Simulation summary

formula; space group; system; theory; remark; result
LiMg2RuH7; P63/mmc, #194; Ru_i; HSE06; -; "(−3/−4) thermodynamic transition level above the valence band edge 3.92 eV; (−3/−4) thermodynamic transition level below the conduction band edge 0.62 eV"
CdSn0.1Si0.9P2; I-42d, #122; random mixed crystal; r2SCAN+rVV10; -; "energy of mixing 5.1 meV atom⁻¹; solid-solution interaction parameter W 0.227 eV per shared site; density ρ 4.10 g cm⁻³; unit-cell volume increase over the Vegard value 0.0 %"
beta-Ga2O3; -; Zn_Ga-Hf_Ga pair; HSE06; -; "E_bind (energy cost of separating the pair) for (Hf_Ga–Zn_Ga)^{+1} from Hf_Ga^{+1} + Zn_Ga^{0} 0.16 eV; E_bind (energy cost of separating the pair) for (Hf_Ga–Zn_Ga)^{0} from Hf_Ga^{+1} + Zn_Ga^{-1} 0.56 eV"
PdSeO3; C2/m, #12; Cl_O, lattice site 4i, frac. coords [0.11, 0, 0.87]; r2SCAN+rVV10 with HSE06 band edges; further charges may be stable; "(+1/0) thermodynamic transition level above the valence band edge 1.19 eV; donor ionization energy (+1/0) 1.00 eV"
GaAs; -; Sn_Ga-B_Ga pair; HSE06; -; net spin magnetic moment m_s at defect charge +1 0 μ_B
ordered SrTe0.2Se0.8; I4/m, #87; (310)-oriented surface, Sr termination above Sr3TeSe4, from the bulk band edges; HSE06; -; ionization potential 5.01 eV
CaAl2O4; P21/m; N on O's site, site 2e at 0.14 0.25 0.07, in the growth that favours it most; r2SCAN with HSE06 band edges; further charges may be stable; formation energy ΔE_f with the Fermi level at the center of the bandgap 1.55 eV
Cd0.875V0.125S; P63mc; random alloy; r2SCAN+rVV10; -; mean magnitude of m_s(V) inside atomic spheres 2.28 μ_B
MgSi2B12; Pnma, #62; V_Si, 4c position, (x, y, z) = (0.08, 0.25, 0.87); r2SCAN with HSE06 band edges; -; "(−2/−3) thermodynamic transition level above the valence band edge 2.04 eV; (−2/−3) thermodynamic transition level below the conduction band edge 0.60 eV"
ZrCuSiAs-type LaZnAsO; P4/nmm, #129; (100)-oriented surface, LaZnAsO termination above LaZnAsO; r2SCAN; -; "perpendicular relaxation of the outermost lanthanum atoms away from the slab's central plane -0.18 angstrom; perpendicular relaxation of the outermost zinc atoms away from the slab's central plane -0.29 angstrom; perpendicular relaxation of the outermost arsenic atoms away from the slab's central plane 0.07 angstrom; perpendicular relaxation of the outermost oxygen atoms away from the slab's central plane -0.03 angstrom"
h-BN; P63/mmc, #194; Al_B; DD-RSH-CAM; further charges may be stable; "(+1/0) thermodynamic transition level above the valence band edge 0.65 eV; donor ionization energy (+1/0) 6.09 eV; (0/−2) thermodynamic transition level above the valence band edge 5.80 eV; (0/−2) thermodynamic transition level below the conduction band edge 0.93 eV"
TiFe4Sn; F-43m, #216; (111)-oriented surface, Sn termination above Fe; r2SCAN; -; work function 4.58 eV
AgHg2AlTe4; I-42m, #121; (001)-oriented surface, a half layer of Hg termination above 2 Te, from the bulk band edges; r2SCAN+rVV10; -; electron affinity 4.51 eV
HgBeSe2; I-42d; -; r2SCAN; -; "E_hull 30 meV atom⁻¹; atomization energy per atom 2.90 eV/atom; density ρ 6.82 g cm⁻³; energy of formation including the spin-orbit interaction -0.578 eV/atom"
Mg2Ta2O7; P-1, #2; (100)-oriented surface, Mg termination above O, from the bulk band edges; HSE06; -; electron affinity 2.29 eV
Fe2Al3Si3; P21/c; neutral Si vacancy, site 4e at 0.18 0.62 0.65, Si-rich; r2SCAN; -; E_f 1.06 eV
Sc5Ge3; P63/mcm, #193; single iridium impurity atom; r2SCAN; it replaces Ge; "E_sol at the solubility limit 0.45 eV; volume change ΔV -1.0 Å³ per solute atom"
MgTaCoIr; F-43m, #216; (100)-oriented surface, a half layer of CoIr termination above MgTa; r2SCAN; -; "perpendicular relaxation of the outermost iridium atoms away from the slab's central plane -0.18 angstrom; perpendicular relaxation of the outermost cobalt atoms away from the slab's central plane -0.21 angstrom"
KNa2FeO3; Pnma, #62; (001)-oriented surface, 2 Na termination above O, from the bulk band edges; r2SCAN+U; -; ionization potential 3.61 eV
ErPdAs; Pnma; dilute Mn solute; r2SCAN; "it replaces Er; 4f moments left out"; "E_sol at the solubility limit 0.63 eV; volume change ΔV -5.6 Å³ per solute atom; magnetic moment m of the solute 4.3 μ_B"
Ti2GaN MAX phase; -; neutral V_Ga, under gallium-rich conditions; r2SCAN; -; E_f 2.79 eV
chalcopyrite-type ZnSnP2; -; P_Zn, growth conditions most conducive to defect formation; r2SCAN with HSE06 band edges; -; "formation energy at the VBM for charge state +3 0.55 eV; formation energy at the VBM for charge state +2 0.78 eV; formation energy at the VBM for charge state +1 1.32 eV; formation energy at the VBM for charge state 0 2.32 eV; formation energy at the VBM for charge state -1 3.66 eV"
CaLaSn; I4/mmm, #139; (101)-oriented surface, La termination above Sn; r2SCAN; -; work function 2.37 eV
ilmenite-type TiSnO3; R-3; Sn vacancy; r2SCAN+rVV10 with HSE06 band edges; -; "acceptor ionization energy (0/−1) 0.01 eV; (0/−1) thermodynamic transition level below the conduction band edge 1.88 eV; (−1/−2) thermodynamic transition level above the valence band edge 0.06 eV; (−1/−2) thermodynamic transition level below the conduction band edge 1.83 eV"
Cd2SnGeP4; I-4; (001) surface, ending in half a plane of P over CdGe, from the bulk band edges; r2SCAN; -; electron affinity 4.50 eV
wurtzite-stannite Cu2MgSiSe4; -; Al_Mg; r2SCAN with HSE06 band edges; -; "(+1/0) thermodynamic transition level above the valence band edge 1.86 eV; donor ionization energy (+1/0) 0.24 eV; acceptor ionization energy (0/−1) 2.04 eV; (0/−1) thermodynamic transition level below the conduction band edge 0.06 eV"
ScRhAs; P-62m, #189; (0001)-oriented surface, Rh3As2 termination above Sc3As; r2SCAN; -; work function 5.33 eV
Rb2Li2SiO4; P-1; Li on Si's site; r2SCAN with HSE06 band edges; further charges may be stable; "E_ZPL (hole capture, initial charge -2) 3.36 eV; relaxation energy for hole capture in charge state -2 2.33 eV; average phonon energy ⟨ħω⟩ for hole trapping at a defect of charge -2 17 meV; Huang–Rhys factor S (lower bound, hole capture, q = -2) 138.7; classical activation energy for non-radiative capture of a hole by the defect with charge -2 0.11 eV; emission peak energy for radiative hole capture in charge state -2 1.03 eV"
HfZrAs2Te2; Imm2, #44; (001)-oriented surface, Te termination above Zr; r2SCAN; -; work function 5.55 eV
BaSr3Ti4O12; I4mm; (100) surface, ending in half a plane of Ti4O8 over BaSr3O4; r2SCAN; -; perpendicular relaxation of the outermost titanium atoms away from the slab's central plane -0.10 angstrom
SiGe; F-43m; Co migration by the interstitial mechanism, ordered zinc-blende, charge +1, unpaired electrons: 2; r2SCAN; -; 3D migration barrier 0.72 eV
cubic ScN; -; O_N; r2SCAN with HSE06 band edges; "further charges may be stable; Its formation energy is below zero at every Fermi level, so either the crystal takes up this defect in bulk, or a competing phase that would limit it isn't listed"; "(+1/0) thermodynamic transition level above the valence band edge 0.92 eV; donor ionization energy (+1/0) 0.00 eV"